Compound  System  Theory  Remark  ¹⁷O quadrupolar coupling constant C_Q [MHz]
amorphous InGaZnO4 of low density (4.75 g/cm³)  O atom (bonded to 1 In, 1 Ga and 1 Zn; 2.80 Å from the defect) at an O vacancy holding one H (charge -1; as H on metal; the missing O was bonded to 2 In and 1 Ga; nearest metals Ga at 1.9 Å, In at 2.0 Å, In at 3.1 Å, Zn at 3.1 Å and In at 3.8 Å)  LAK on r²SCAN geometries  such values missed their lab check; a learned potential made the glass; it may ionize in a larger cell; metals trap two of the electrons, and in HSE06 such forms are almost never as stable as charge +1  4.27